Compound; Space group; Case; Method; Result
Be2Fe2CoNiSi2; P-4m2; 1 + 1 superlattice; PBEsol; volume 9.5 Å³ per atom
ScBiSe2Te; -; atomically thin sheet; LDA; calculated smallest direct gap 1.607 eV
WTe2 (tungsten telluride); -; atomically thin sheet, bilayer, parallel stacking, Te over W; rev-vdW-DF2; "lattice constant a 3.537 Å; mean distance to the nearest neighbour 2.735 Å; height between the outermost atoms 10.74 Å; spacing of the two layers' centres 7.105 Å"
ZrS2; -; sheet, two layers, parallel, S over a deeper S; PBE+D3(BJ); calculated smallest direct gap 1.646 eV